Simulation summary

Task: estimate the r2SCAN result for Ba3Sr4(BO3)3F5 [P63mc].
Answer: Pugh ratio (K/G) 1.94, longitudinal wave velocity 5.10 km/s, transverse acoustic velocity 2.82 km/s, average sound velocity 3.14 km/s, Debye temperature 382 K and theoretical minimum κL 1.0 W/m-K

Q: What does r2SCAN+rVV10 give for monoclinic BiSb2 [Cm] (remark: metallic, and in good metals electrons carry most of the heat)?
A: The Pugh ratio (K/G) is 1.69, the longitudinal wave velocity is 2.95 km/s, the transverse acoustic velocity is 1.70 km/s, the average sound velocity is 1.88 km/s, the Debye temperature is 176 K and the theoretical minimum κL is 0.35 W/m-K.